Q: What does harmonic free energies on optB88-vdW//rev-vdW-DF2 give for an overlayer of NH₃ on Al-terminated Ni₂Al₃(10-11) (1.21 nm² cell) (remark: not checked against measurements; rough, and ignores reactions)?
A: The equilibrium coverage at 200 °C and 10 Pa NH₃ is 0.0 per nm², the equilibrium coverage at 300 °C and 10 Pa NH₃ is 0.0 per nm² and the equilibrium coverage at 400 °C and 10 Pa NH₃ is 0.0 per nm².

Task: estimate the r2SCAN ΔSCF on r2SCAN+rVV10 geometries result for a C atom (bonded to O and Mo; one of 4 alike) of intact adsorbed Mo(CO)6 on bare (111) face of Cu₂O (coverage 0.81 per nm²) (remark: its lab check passed, but had no case like this; another termination may be more stable; the surface is metastable, as it has a lower form; partly dissociated, with a bond stretched by over 18%; includes a rearrangement of the slab; a bond of the surface opens; less sure, as electrons probably drifted into a level that the hole pulls down).
Answer: BE(C 1s) relative to E_vac of the surface prior to adsorption (single-line experimental calibration) 291.84 eV

Task: estimate the r2SCAN+rVV10 result for the reaction O-AlCl(OH)* + H2O → O-Al(OH)2* + HCl (co-reactant's ligand exchange; following O-H* + AlCl3 → O-AlCl2* + HCl and then O-AlCl2* + H2O → O-AlCl(OH)* + HCl; the grafted Al is bonded to one O and one OH of the surface) on hydroxylated α-cristobalite SiO₂(101) (single silanols, 4.9 OH/nm²) (1.63 nm² cell) (remark: this method missed its lab check on barriers; a higher saddle may lie on the way).
Answer: energy barrier relative to the adsorbed reactants 0.95 eV, relative energy of the TS (separated reactants = 0) -0.04 eV, barrier for the reverse step from an intermediate 0.63 eV and overall activation energy (maximum energy increase from any state to any later state, including desorption) 1.33 eV

Task: estimate the r2SCAN on PBEsol geometries result for randomly distributed substitutional Ru on Mo sites in molybdenum (space group Im-3m) (12.0 per 100 lattice sites).
Answer: N(EF) 0.77 states/(eV atom)

Q: What does r2SCAN+rVV10 give for the etch step (*Si)Si(OH)3 + H2O(g) → *SiH + Si(OH)4(g) (H2O breaking the last Si-Si back bond; once the site has reacted with 2 H2O) on Si(110), with one H on each top Si atom (1.25 nm² cell) (remark: not checked against measurements; may include the relief of strain in an etched pit)?
A: The reaction energy from separated reactants to separated products is -2.49 eV, the reaction energy from separated reactants to adsorbed products is -2.88 eV and the energy required to desorb the volatile reaction product is 0.39 eV.

Task: estimate the r2SCAN result for W migration by the vacancy mechanism in RuAl (space group Pm-3m) (starting from W on Ru's site and a vacancy of Ru, whose lowest pair has W moved to Al's site).
Answer: net Bader charge of the W atom in the transition state 0.41 e, W magnetic moment at the saddle point 0 μB, relaxation volume at the saddle point 10.2 Å3, nearest tungsten-ruthenium distance at the transition state 2.37 Å and nearest tungsten-aluminum distance at the transition state 2.78 Å

Q: What does DD-PBE0 on HSE06 geometries give for an yttrium–vacancy defect pair (Y_Zr–V_O) in zirconium silicate (space group I4₁/amd) (charge 0, spin 1/2, about Cs symmetry, nucleus: Zr with 8 O at 2.11 to 2.28 Å, 3.66 Å from the atom with the most spin) (remark: this charge is never the stable one; the isotropic part is numerically unsure by about 3 MHz; the isotropic part lacks core polarization)?
A: The ⁹¹Zr isotropic hyperfine coupling constant is -15.8 MHz.

Q: What does HSE06 on r2SCAN geometries give for an In atom (bonded to 5 O; 3.73 Å from the defect) at interstitial H (charge +1; as a hydroxyl; nearest metals In at 2.6 Å, In at 2.7 Å, In at 3.0 Å, In at 3.1 Å and In at 3.1 Å) in amorphous ternary oxide containing indium and zinc in a mole ratio of 2 to 1 (remark: such values missed their lab check, which had only other elements; a learned potential made the glass; includes a lasting rearrangement of the glass)?
A: The quadrupole coupling constant C_Q of ¹¹⁵In is 350 MHz.